Relaxed structures from a DFT study of Li on Ga's site next to interstitial H in Ga2O3 (C2/m); at a 4-fold site of Ga

They can include metastable forms, forms that only their symmetry keeps from distorting, and reference structures, such as a clean host or a free molecule. Many lattices were held, and may come from another functional. Learned potentials proposed many of the starting structures, and made any amorphous part.

A supercell with the defect (31 Ga, 1 H, 1 Li and 48 O atoms, net moment 1 μB), relaxed in r2SCAN:
81
Lattice="-7.5171 -1.5199 5.6388 -6.1283 7.5996 -0.0022 -4.7395 -7.5996 -5.6432" pbc="T T T"
O -8.808 -3.001 -5.268
Ga -6.95 -6.081 -4.582
Ga -6.959 -3.038 -4.587
O -5.044 -6.074 -4.297
O -11.166 -1.544 -4.271
Ga -4.079 -4.537 -4.003
Ga -10.159 -3.056 -3.988
Ga -10.21 -0.013 -4.001
O -7.284 -7.618 -3.433
O -7.307 -4.558 -3.424
O -7.303 -1.496 -3.424
H -8.188 1.535 -3.045
O -9.694 -6.093 -2.221
O -9.694 -3.038 -2.208
O -3.566 -1.515 -2.206
O -9.69 0.013 -2.237
O -9.676 3.015 -2.247
Ga -6.814 -4.56 -1.654
Ga -12.965 -3.06 -1.688
Ga -6.854 -1.521 -1.654
Ga -12.953 -0.003 -1.659
Li -6.751 1.574 -1.465
O -11.965 -4.571 -1.356
O -5.825 -3.033 -1.392
O -11.977 -1.535 -1.358
O -11.95 1.516 -1.381
O -5.753 3.061 -1.339
O -5.802 -0.033 -1.23
Ga -10.056 -4.559 -1.063
Ga -3.905 -3.055 -1.058
Ga -10.065 -1.517 -1.057
Ga -10.053 -7.593 -1.044
Ga -3.85 -0.004 -1.018
Ga -10.03 1.518 -1.021
O -8.168 -4.558 -0.362
O -14.289 -3.02 -0.359
O -8.185 -1.528 -0.366
O -8.156 4.547 -0.375
O -14.283 0.008 -0.333
O -1.997 -0.014 -0.348
O -8.228 1.507 -0.297
O -10.277 -0.042 0.347
O -10.256 3.064 0.334
O -10.221 -6.084 0.36
O -10.23 -3.042 0.355
O -16.355 -1.498 0.358
O -4.06 -1.535 0.357
O -4.055 1.5 0.368
Ga -14.464 -1.539 1.01
Ga -8.365 0.038 0.998
Ga -14.451 1.565 1.034
Ga -8.328 2.996 0.998
Ga -8.322 6.045 1.04
Ga -8.341 -3.027 1.056
O -6.374 -0.014 1.199
O -12.572 -4.534 1.373
O -6.426 -3.035 1.37
O -12.559 1.523 1.386
O -6.423 3.029 1.41
O -12.594 -1.508 1.47
Ga -5.41 1.523 1.637
Ga -11.556 -3.025 1.66
Ga -5.397 -1.538 1.652
Ga -11.564 0.007 1.692
Ga -11.552 3.047 1.671
O -8.694 -4.549 2.21
O -8.667 -1.49 2.183
O -14.8 0.002 2.246
O -8.709 1.506 2.226
O -8.688 4.529 2.186
O -11.039 -0.023 3.445
O -11.011 3.063 3.424
O -11.077 6.096 3.427
Ga -8.202 -1.531 3.958
Ga -8.236 1.515 3.985
Ga -14.291 2.972 3.986
O -7.209 0.001 4.228
O -13.338 4.556 4.249
Ga -11.452 1.529 4.575
Ga -11.442 4.556 4.581
O -9.561 1.526 5.299

A supercell with the defect (31 Ga, 1 H, 1 Li and 48 O atoms, net moment 1 μB), relaxed in HSE06:
81
Lattice="-7.5171 -1.5199 5.6388 -6.1283 7.5996 -0.0022 -4.7395 -7.5996 -5.6432" pbc="T T T"
O -8.803 -3 -5.257
Ga -6.945 -6.082 -4.578
Ga -6.956 -3.044 -4.589
O -5.038 -6.075 -4.293
O -11.157 -1.543 -4.275
Ga -4.079 -4.54 -4.004
Ga -10.161 -3.056 -3.989
Ga -10.21 -0.013 -4.001
O -7.258 -7.618 -3.432
O -7.285 -4.56 -3.421
O -7.277 -1.498 -3.427
H -8.177 1.528 -3.066
O -9.718 -6.092 -2.225
O -9.713 -3.035 -2.207
O -3.598 -1.513 -2.206
O -9.706 0.014 -2.236
O -9.696 3.018 -2.246
Ga -6.808 -4.568 -1.652
Ga -12.957 -3.059 -1.686
Ga -6.873 -1.547 -1.658
Ga -12.944 -0.004 -1.659
Li -6.767 1.597 -1.461
O -11.969 -4.568 -1.35
O -5.835 -3.038 -1.385
O -11.978 -1.535 -1.359
O -11.953 1.513 -1.372
O -5.756 3.072 -1.327
O -5.819 -0.037 -1.247
Ga -10.058 -4.558 -1.066
Ga -3.908 -3.053 -1.055
Ga -10.07 -1.515 -1.052
Ga -10.053 -7.593 -1.049
Ga -3.829 -0.004 -1.015
Ga -10.029 1.521 -1.021
O -8.169 -4.561 -0.372
O -14.29 -3.019 -0.373
O -8.19 -1.53 -0.372
O -1.99 -0.014 -0.357
O -8.16 4.551 -0.382
O -14.283 0.007 -0.348
O -8.24 1.511 -0.288
O -10.256 3.07 0.344
O -10.217 -6.084 0.369
O -10.228 -3.043 0.369
O -16.35 -1.498 0.367
O -4.06 -1.527 0.365
O -10.272 -0.044 0.359
O -4.052 1.491 0.376
Ga -14.458 -1.543 1
Ga -8.358 0.044 1.01
Ga -14.446 1.569 1.029
Ga -8.325 2.995 1.006
Ga -8.316 6.044 1.044
Ga -8.341 -3.024 1.064
O -6.371 -0.012 1.189
O -12.567 -4.539 1.369
O -6.422 -3.033 1.366
O -12.554 1.522 1.384
O -6.414 3.029 1.406
O -12.589 -1.51 1.455
Ga -5.411 -1.53 1.646
Ga -5.42 1.517 1.632
Ga -11.566 -3.029 1.658
Ga -11.57 0.003 1.688
Ga -11.559 3.049 1.667
O -8.668 -4.55 2.211
O -8.645 -1.489 2.189
O -14.791 0.001 2.235
O -8.687 1.509 2.237
O -8.664 4.53 2.189
O -11.071 -0.028 3.444
O -11.036 3.062 3.42
O -11.104 6.096 3.422
Ga -8.186 -1.527 3.962
Ga -8.229 1.516 3.993
Ga -14.287 2.978 3.99
O -7.214 0.004 4.248
O -13.339 4.557 4.254
Ga -11.459 1.528 4.57
Ga -11.444 4.554 4.576
O -9.566 1.524 5.29

A supercell with the defect (31 Ga, 1 H, 1 Li and 48 O atoms, net moment 1 μB), relaxed in PBEsol:
81
Lattice="-7.5171 -1.5199 5.6388 -6.1283 7.5996 -0.0022 -4.7395 -7.5996 -5.6432" pbc="T T T"
O -8.813 -3.003 -5.275
Ga -6.959 -6.087 -4.586
Ga -6.953 -3.033 -4.576
O -5.052 -6.078 -4.285
O -11.172 -1.539 -4.278
Ga -4.081 -4.545 -3.999
Ga -10.158 -3.044 -3.988
Ga -10.212 -0.012 -4.001
O -7.302 -7.615 -3.431
O -7.314 -4.561 -3.428
O -7.311 -1.506 -3.424
H -8.201 1.542 -3.046
O -9.688 -6.082 -2.213
O -9.691 -3.041 -2.215
O -3.512 -1.538 -2.217
O -9.674 0.018 -2.241
O -9.659 3.004 -2.247
Ga -6.814 -4.556 -1.661
Ga -12.959 -3.051 -1.684
Ga -6.797 -1.48 -1.652
Ga -12.95 -0.002 -1.66
Li -6.73 1.521 -1.471
O -11.96 -4.567 -1.379
O -5.82 -3.039 -1.402
O -11.964 -1.53 -1.379
O -11.954 1.518 -1.369
O -5.77 -0.03 -1.31
O -5.767 3.073 -1.314
Ga -10.056 -7.597 -1.05
Ga -10.054 -4.556 -1.058
Ga -3.912 -3.056 -1.065
Ga -10.047 -1.514 -1.064
Ga -3.912 -0.017 -1.045
Ga -10.027 1.514 -1.02
O -8.162 -4.559 -0.36
O -14.287 -3.026 -0.362
O -8.167 -1.525 -0.369
O -2.031 -0.01 -0.352
O -8.161 4.542 -0.37
O -14.281 0.006 -0.334
O -8.218 1.51 -0.287
O -10.223 -3.046 0.347
O -10.266 -0.038 0.341
O -10.26 3.059 0.335
O -10.225 -6.087 0.36
O -16.353 -1.502 0.361
O -4.073 -1.548 0.364
O -4.071 1.517 0.365
Ga -8.336 -3.02 1.05
Ga -14.456 -1.546 1.025
Ga -8.343 0.034 1.008
Ga -14.452 1.556 1.024
Ga -8.341 2.995 1.004
Ga -8.337 6.053 1.041
O -6.409 -0.007 1.347
O -6.407 3.034 1.342
O -12.561 -4.538 1.364
O -6.428 -3.033 1.377
O -12.571 -1.515 1.42
O -12.564 1.517 1.419
Ga -5.414 1.513 1.648
Ga -11.548 -3.031 1.664
Ga -5.413 -1.527 1.66
Ga -11.556 -0.001 1.685
Ga -11.56 3.048 1.666
O -8.691 -4.556 2.205
O -8.703 -1.495 2.186
O -14.797 0.008 2.245
O -8.727 1.515 2.234
O -8.684 4.526 2.187
O -11.034 -0.002 3.442
O -11.035 3.058 3.427
O -11.062 6.088 3.434
Ga -8.228 -1.524 3.96
Ga -8.226 1.514 3.988
Ga -14.318 3.001 3.979
O -7.223 -0.006 4.259
O -13.351 4.565 4.251
Ga -11.427 1.529 4.59
Ga -11.447 4.564 4.583
O -9.553 1.53 5.302

A supercell with the defect (31 Ga, 1 H, 1 Li and 48 O atoms, net moment 1 μB), relaxed in RPBE:
81
Lattice="-7.5171 -1.5199 5.6388 -6.1283 7.5996 -0.0022 -4.7395 -7.5996 -5.6432" pbc="T T T"
O -8.827 -3.007 -5.29
Ga -6.97 -6.087 -4.578
Ga -6.963 -3.033 -4.57
O -5.062 -6.078 -4.273
O -11.182 -1.542 -4.263
Ga -4.081 -4.543 -3.999
Ga -10.153 -3.047 -3.983
Ga -10.212 -0.014 -4
O -7.354 -7.616 -3.422
O -7.363 -4.559 -3.421
O -7.362 -1.506 -3.417
H -8.215 1.545 -3.033
O -9.632 0.017 -2.25
O -9.617 3.005 -2.257
O -9.638 -6.084 -2.216
O -9.641 -3.043 -2.22
O -3.465 -1.535 -2.222
Ga -6.818 -4.552 -1.663
Ga -12.967 -3.054 -1.688
Ga -6.803 -1.471 -1.656
Ga -12.958 -0.001 -1.659
Li -6.741 1.523 -1.481
O -11.952 -4.571 -1.397
O -5.813 -3.032 -1.417
O -11.959 -1.532 -1.39
O -11.947 1.519 -1.384
O -5.769 -0.011 -1.34
O -5.765 3.055 -1.344
Ga -10.048 -7.598 -1.054
Ga -10.044 -4.558 -1.064
Ga -3.903 -3.055 -1.076
Ga -10.039 -1.515 -1.073
Ga -3.906 -0.014 -1.053
Ga -10.015 1.513 -1.03
O -8.156 -1.524 -0.359
O -8.15 4.541 -0.36
O -8.151 -4.558 -0.346
O -14.278 -3.027 -0.347
O -14.271 0.007 -0.312
O -2.021 -0.011 -0.337
O -8.195 1.509 -0.296
O -10.232 -3.046 0.334
O -4.087 -1.546 0.348
O -10.275 -0.035 0.327
O -10.267 3.056 0.319
O -10.232 -6.09 0.353
O -16.362 -1.5 0.355
O -4.083 1.518 0.351
Ga -14.464 -1.544 1.041
Ga -8.347 0.033 1.009
Ga -14.458 1.555 1.04
Ga -8.345 2.994 1.005
Ga -8.35 6.054 1.048
Ga -8.343 -3.022 1.056
O -12.569 -4.534 1.374
O -6.433 -3.035 1.39
O -12.576 -1.514 1.441
O -6.416 -0.009 1.361
O -12.567 1.52 1.437
O -6.415 3.033 1.358
Ga -11.538 -3.029 1.667
Ga -5.406 -1.527 1.667
Ga -11.546 0.001 1.69
Ga -5.411 1.511 1.653
Ga -11.547 3.049 1.67
O -8.74 -4.555 2.213
O -8.749 -1.497 2.19
O -8.775 1.514 2.232
O -8.737 4.525 2.191
O -14.814 0.008 2.278
O -10.981 -0.002 3.437
O -10.988 3.057 3.424
O -11.012 6.087 3.432
Ga -8.236 -1.528 3.957
Ga -8.234 1.511 3.98
Ga -14.322 2.994 3.976
O -7.216 -0.008 4.242
O -13.345 4.561 4.24
Ga -11.421 1.528 4.582
Ga -11.438 4.564 4.578
O -9.542 1.531 5.314
